{"formula": "Al2PAs", "sg": "R3m, rhombohedral", "case": "(11-20) surface plane, 6.0 Å film", "xc": "SCAN", "calculated smallest direct gap [eV]": 0.547}
{"formula": "GeSi2N4", "sg": "P21/m", "case": "(010) surface, 7.4 Å film", "xc": "WC", "calculated smallest direct gap [eV]": 0.986}
{"formula": "Zn2SeTe", "sg": "P3m1, trigonal", "case": "(11-20) surface plane, 6.1 Å film", "expt.": "bulk ZnSe0.5Te0.5 (alloy, F-43m): band gap = 2.12 eV", "xc": "HSE06@PBE", "calculated smallest direct gap [eV]": 3.075}
{"formula": "GeSi3", "sg": "R3m, rhombohedral", "case": "(11-20) surface plane, 7.8 Å film, hydrogen-capped", "xc": "HSE06@PBE", "calculated smallest direct gap [eV]": 1.823}
{"formula": "BaSrF2I2", "sg": "P21/m", "case": "(010) surface, 4.6 Å film", "xc": "DFT-PBEsol", "calculated smallest direct gap [eV]": 4.541}
{"formula": "YCl3", "sg": "C2/m, monoclinic", "case": "sheet, 2 layers", "xc": "HSE06@PBE", "calculated smallest direct gap [eV]": 6.401}
{"formula": "Hg2Zn3S4Se", "sg": "Imm2, orthorhombic", "case": "(010) surface plane, 4.0 Å film", "xc": "DFT-HSE06", "calculated smallest direct gap [eV]": 2.442}
{"formula": "SiGe", "sg": "C2/m, monoclinic", "case": "(100) surface plane, 12.8 Å film, hydrogen-capped", "xc": "PBE0@PBE", "calculated smallest direct gap [eV]": 2.181}
{"formula": "SiSn", "sg": "Amm2, orthorhombic", "case": "(010) surface plane, 16.9 Å film, hydrogen-capped", "xc": "HSE06@PBE", "calculated smallest direct gap [eV]": 1.339}
{"formula": "beta-SnF2", "case": "(001) surface plane, 16.5 Å film", "xc": "DFT-PBE", "calculated smallest direct gap [eV]": 4.052}
{"formula": "Ge3Si2C", "sg": "Cm, monoclinic", "case": "(010) surface plane, 3.6 Å film", "xc": "DFT-PBE", "calculated smallest direct gap [eV]": 1.213}
{"formula": "HgZnS2", "sg": "P3m1, trigonal", "case": "(11-20) surface plane, 4.0 Å film", "xc": "HSE06@PBE", "calculated smallest direct gap [eV]": 3.153}